First-principles data

When MnNiZnCd5 (Amm2) is calculated with PBEsol (remark: doubtful: the cell and its end members may not have kept one structure), the mixing energy relative to MnNiZn6 and MnNiCd6 in the P4/mmm structure is 24.11 meV per atom.